DFT results

2H-WS2:Tc (P63/mmc, [Tc] = 7.7×10²⁰ cm⁻³, 4.17% of W sites), bulk, supercell with neutral dopants, fixed undoped r2SCAN+rVV10 lattice, Wyckoff site symmetry mm2, spin-orbit coupling omitted
functional: LAK on r2SCAN+rVV10 geometries
remark: not checked against measurements; another form is close in energy, and other methods may prefer it
centre energy of the second-lowest majority-spin Tc d band in the conduction band relative to E_v: 1.97 eV
E − E_V at the bottom of the second-lowest majority-spin Tc d conduction-band level: 1.77 eV
E_top of the second-lowest majority-spin Tc d conduction-band level − E_VBM: 2.22 eV
occupation of the second-lowest majority-spin Tc d level in the CB: 0.0 %
share on Tc of the second-lowest majority-spin Tc d level in the conduction band: 39 %